We ran SevenNet-l3i5 (machine-learned potential) on a two-dimensional (2D) nanosheet of SnTiS2Se2 (-1% in-plane biaxial strain) and found that its strain energy per atom is 1.745 meV per atom and its average in-plane stress (tensile positive) is -0.735 N/m.
We ran PET-OMAD-S (machine-learned potential) on NiAs-type MoN (space group P63/mmc) (+0.75% biaxial strain in the (11-20) plane) and found that its strain energy per atom is 2.259 meV per atom and its mean in-plane stress σ_∥ (positive = tensile) is 4.793 GPa.
When CaF2-type NiSi2 (biaxially strained by +2% in the (111) plane, cell otherwise fixed) is calculated with SevenNet-l3i5 (machine-learned potential), the strain energy per atom is 9.945 meV per atom and the mean in-plane stress σ_∥ (positive = tensile) is 5.601 GPa.
We ran GGA-PBEsol on Bi2Se (bismuth selenide) (space group #164) (ε_biax = -2.4% in the (10-10) plane) and found that its strain energy per atom is 5.062 meV per atom and its mean in-plane stress σ_∥ (positive = tensile) is -0.209 GPa.
We ran PET-OMat-S (machine-learned potential) on PtNiGe2 (platinum nickel germanide) (space group #31) (ε_biax = +1% in the (001) plane) and found that its strain energy per atom is 1.543 meV per atom and its mean in-plane stress σ_∥ (positive = tensile) is 1.556 GPa.
We ran PET-MAD-S 1.6 (machine-learned potential) on PdSnSb2 (space group R3m) (+0.75% shear strain between [11-20] and [1-100]) and found that its strain energy per atom is 0.034 meV per atom and its shearing stress is 0.068 GPa.
When ordered Sn0.25Ge0.25Si0.5O2 (space group #5) (ε_biax = -1.5% in the (001) plane) is calculated with rigid-ion Morse (force field), the strain energy per atom is 0.479 meV per atom and the mean in-plane stress σ_∥ (positive = tensile) is -0.209 GPa.
When ordered Ba0.5Sr0.5RuO3 (space group #38) (uniaxially strained by +1% along [001], zero transverse strain) is calculated with MACE-MPA-0 (machine-learned potential), the strain energy per atom is 0.811 meV per atom and the σ_uniaxial (tensile > 0) is 1.972 GPa.
We ran SevenNet-0 (machine-learned potential) on Fe3NiB4 (iron nickel boride) (space group #31) (biaxially strained by +2.25% in the (100) plane, cell otherwise fixed) and found that its strain energy per atom is 11.36 meV per atom and its mean in-plane stress σ_∥ (positive = tensile) is 9.602 GPa.
We ran SevenNet-l3i5 (machine-learned potential) on TaSiC2 (space group #156) (ε_biax = -1% in the (10-10) plane) and found that its strain energy per atom is 2.523 meV per atom and its mean in-plane stress σ_∥ (positive = tensile) is -3.285 GPa.
When ZrSe2 (zirconium selenide) (space group #164) (uniaxially strained by +2% along [1-100], zero transverse strain) is calculated with GFN1-xTB (tight binding) (remark: doubtful: it relaxed to a cell whose proportions differ from the given one's by over 8%), the strain energy per atom is 2.675 meV per atom and the σ_uniaxial (tensile > 0) is 1.721 GPa.
We ran SevenNet-l3i5 (machine-learned potential) on HfVCN (space group #160) (ε_biax = -1.5% in the (0001) plane) and found that its strain energy per atom is 8.538 meV per atom and its mean in-plane stress σ_∥ (positive = tensile) is -8.819 GPa.
We ran PW91 on Cd3STe2 (space group #119) (ε_biax = +2% in the (100) plane) and found that its strain energy per atom is 5.392 meV per atom and its mean in-plane stress σ_∥ (positive = tensile) is 1.312 GPa.
When HfO2 (space group P42/nmc) (+1% biaxial strain in the (001) plane) is calculated with optB88-vdW, the strain energy per atom is 3.809 meV per atom and the mean in-plane stress σ_∥ (positive = tensile) is 5.633 GPa.
We ran MACE-MPA-0 (machine-learned potential) on SrGa2Se4 (strontium gallium selenide) (space group #66) (ε_biax = +2.4% in the (010) plane) and found that its strain energy per atom is 7.621 meV per atom and its mean in-plane stress σ_∥ (positive = tensile) is 1.726 GPa.
When ordered Ti0.5Hf0.5O2 (space group #65) (ε_biax = -1.6% in the (001) plane) is calculated with SevenNet-l3i5 (machine-learned potential), the strain energy per atom is 6.477 meV per atom and the mean in-plane stress σ_∥ (positive = tensile) is -5.637 GPa.
When WMo2 (space group Fmmm) (+1.2% shear strain between [100] and [001]) is calculated with PET-OMat-S (machine-learned potential), the strain energy per atom is 0.768 meV per atom and the shearing stress is 1.290 GPa.
When K2TaNbO6 (space group P4/mmm) (+2% biaxial strain in the (001) plane) is calculated with GGA-PBEsol, the strain energy per atom is 13.71 meV per atom and the mean in-plane stress σ_∥ (positive = tensile) is 8.628 GPa.
We ran MACE-MPA-0 (machine-learned potential) on SiGe7 (space group Pmm2) (+0.75% shear strain between [100] and [010]) and found that its strain energy per atom is 0.123 meV per atom and its shearing stress is 0.229 GPa.
We ran GFN1-xTB (tight binding) on Ga3AlP3As (space group Cm) (+1.5% uniaxial strain along [010]) and found that its strain energy per atom is 1.464 meV per atom and its σ_uniaxial (tensile > 0) is 1.395 GPa.
We ran GGA-PBE on KBiHf2O6 (space group Pmm2) (-3% uniaxial strain along [010]) and found that its strain energy per atom is 8.831 meV per atom and its σ_uniaxial (tensile > 0) is -6.431 GPa.
We ran PET-OMAD-S (machine-learned potential) on Nb2CN (space group #129) ([001] axis strained uniaxially by -2.4%) and found that its strain energy per atom is 9.762 meV per atom and its σ_uniaxial (tensile > 0) is -12.67 GPa.
We ran GGA-PBE on ordered Cd0.5Zn0.5S0.5Se0.5 (space group #156) (ε_biax = +2% in the (0001) plane) and found that its strain energy per atom is 5.410 meV per atom and its mean in-plane stress σ_∥ (positive = tensile) is 1.878 GPa.
When ordered Ge2.5Si0.5N4 (space group #216) ([001] axis strained uniaxially by +1%) is calculated with GGA-PBE, the strain energy per atom is 0.940 meV per atom and the σ_uniaxial (tensile > 0) is 2.871 GPa.